Computed values

compound & symmetry & system & functional & remark & result & lab value \\
\hline
CuLa$_3$ & P4/mmm & - & LDA+U+SOC & - & DOS near E$_F$ (about ±0.4 eV) 1.266 states/eV per atom & - \\
Ni$_2$RhFe & P4/mmm & neutral Rh monovacancy, 32-atom cell, from the pure elements & PET-OMat-S (machine-learned potential) & - & E$_f$ 1.68 eV & - \\
Cd2Mg3ZnS6 & Pm & - & PET-OMAD-S (machine-learned potential) & - & incompressibility 60 GPa & - \\
VCa$_2$O$_4$ & Pbam & - & HSE06 hybrid DFT & - & maximum atom-resolved spin moment 0.852 Bohr magnetons & - \\
Hf$_2$Be$_{17}$ & R$\bar{3}$m & neutral Be monovacancy (10-fold site), 38-atom cell, Be-rich & HSE06 hybrid DFT & doubtful: it includes the strain energy of another functional's geometry & E$_f$ 2.08 eV & - \\
Al$_4$GaIn$_3$Sb$_7$As & Pm & - & rSCAN & doubtful: it includes the strain energy of another functional's geometry & energy relative to the composition-weighted average of In$_3$GaAl$_4$Sb$_8$ and In$_3$GaAl$_4$As$_8$ in their Pm forms 5.617 meV atom⁻¹ & - \\
Sn$_2$Ag$_6$Sr & P4/mmm & - & r²SCAN+SOC & - & DOS near E$_F$ (about ±0.4 eV) 0.283 states/eV per atom & - \\
Al$_6$CuNiPt$_2$ & Cm & - & SevenNet-0 (machine-learned potential) & - & E$_f$ -0.72 eV/atom & - \\
cubic ReO$_3$ & - & P atom occupying an O lattice site, 1 in 24 & SOGGA & doubtful: it includes the strain energy of another functional's geometry & energy of substitution 4.45 eV & - \\
GaIn$_3$PAs$_3$ & P3m1 & Si atom occupying an As lattice site (next to 3 Ga and 1 In), 1 in 12 & DFT (PBEsol) & - & energy of substitution 1.20 eV & - \\
Hg$_4$CdSSe$_4$(010) surface & Imm2 & 8.6 Å film & HSE06 hybrid DFT & - & calculated band gap 1.40 eV & - \\
ZrPbO$_3$ & Pbam & Ti atom occupying a Zr lattice site, 1 in 8 & HSE06 hybrid DFT & - & calculated largest eigenvalue gap in the neighborhood of the Fermi level 3.896 eV; calculated E$_{gap}$ (HOMO-LUMO) 3.896 eV & - \\
FeMnS$_3$ & P2$_1$/m & - & HSE06 hybrid DFT & - & DOS near E$_F$ (about ±0.2 eV) 0.245 states/eV per atom; spin polarisation of the electronic states near the Fermi level 73.33 %; maximum atom-resolved spin moment 3.531 Bohr magnetons & - \\
In$_3$Ti$_9$O$_2$ & P$\bar{3}$m1 & Nb atom occupying a Ti lattice site (13-fold site), 1 in 18 & r²SCAN+SOC & - & energy of substitution 0.23 eV & - \\
Au$_4$BaAs$_2$(010) surface & C2/m & 13.2 Å film & r2SCAN meta-GGA & - & average nearest-neighbor distance 2.623 Å; film thickness (nucleus to nucleus) 12.51 Å; minimum nearest-neighbour distance 2.420 Å & - \\
PbLa(001) surface & I4$_1$/amd & 22.1 Å film & DFT (PBEsol) & - & γ$_{surf}$ 0.60 J/m² & - \\
In$_2$SnGeGa$_2$Te$_6$ & Amm2 & - & DFT (PBEsol) & - & mean atomic volume 27.5 Å³ per atom & - \\
AlInAsSb & Pmmn & neutral antisite Al on the Sb sublattice, 32-atom cell & HSE12s & - & DOS near E$_F$ (about ±0.4 eV) 0.330 states/eV per atom & - \\
Sn$_2$TiS$_6$ & P$\bar{3}$1m & free-standing 2D crystal, 1 layer & rev-vdW-DF2 & - & E$_{vac}$ − E$_{CBM}$ 6.45 eV & - \\
FeZrScGe$_2$ & C2/m & - & HSE12s & - & mean atomic volume 16.8 Å³ per atom & - \\
TiAg$_2$K$_2$Se$_4$ & C222 & Ba atom occupying a K lattice site, 1 in 8 & DFT (PBEsol) & doubtful: the moment doesn't fit the electron count, so bands are partly filled on this k-mesh & total magnetization of the cell 0.552 Bohr magnetons; maximum atom-resolved spin moment 0.114 Bohr magnetons & - \\
AcSbOSe$_2$ & P4/nmm & free-standing 2D crystal, 1 layer & r²SCAN+D3(BJ) & - & E$_{vac}$ − E$_{CBM}$ 4.90 eV & - \\
WZn$_2$MgN$_4$ & I$\bar{4}$2m & - & HSE06 hybrid DFT & - & calculated band gap 3.63 eV & - \\
InGa7P5As3 & Cm & neutral P vacancy (site 5 of 5), 32-atom cell & DFT (PBEsol) & - & calculated E$_{gap}$ (HOMO-LUMO) 0.000 eV & - \\
Bi$_2$FeTi$_3$Sc$_3$ & P$\bar{6}$2m & - & DFT (PBEsol) & - & lattice parameter along the a axis 7.375 Å; unit-cell parameter c 3.841 Å; crystallographic density D$_x$ 6.905 g/cc; average nearest-neighbor distance 2.707 Å; average bond length from Bi to its 9 closest atoms 2.997 Å & - \\
TiBaO$_3$ & Amm2 & Cs atom occupying a Ba lattice site, 1 in 8 & HSE06 hybrid DFT & doubtful: a missing or small moment may come from starting with too little spin, or none & calculated largest eigenvalue gap in the neighborhood of the Fermi level 3.852 eV; total magnetization of the cell 0.000 Bohr magnetons; maximum atom-resolved spin moment 0.000 Bohr magnetons & undoped TiBaO3 (tetragonal, P4mm): band gap = 3.3 eV \\
AlGaBAs$_3$(010) surface & Cm & 5.6 Å film & DFT (PBEsol) & doubtful: the gap is so narrow that the bands may be crossed or inverted & calculated lowest direct bandgap 0.447 eV & - \\
Ga$_2$SiSe & I$\bar{4}$2d & - & PET-OMat-S (machine-learned potential) & - & single-crystal elastic constant C44 43.63 GPa; polycrystalline Poisson's ratio ν (Hill average) 0.241; longitudinal wave velocity of the polycrystalline aggregate 4.873 km s⁻¹; isotropic aggregate V$_S$ 2.848 km s⁻¹; elastic Debye temperature θ$_D$ 326.0 K & - \\
Al$_4$P$_2$AsSb & I$\bar{4}$ & neutral P monovacancy (site 1 of 2), 40-atom cell & MN15-L & - & total magnetization of the cell 1 Bohr magnetons; maximum atom-resolved spin moment 0.065 Bohr magnetons & - \\
CuPt$_2$(100) surface & Cmcm & 7.5 Å film & DFT (PBEsol) & - & γ$_{surf}$ 2.13 J/m² & - \\
Zr$_3$HfN$_2$ & Cmmm & neutral H interstitial, 24-atom cell, from the pure elements & BEEF-vdW & doubtful: it includes the strain energy of another functional's geometry & E$_f$ -0.42 eV & - \\
CrCdO6I & P312 & (11-20) surface, 5.1 Å film & r²SCAN+rVV10 & not the ground state & calculated band gap 0.79 eV & - \\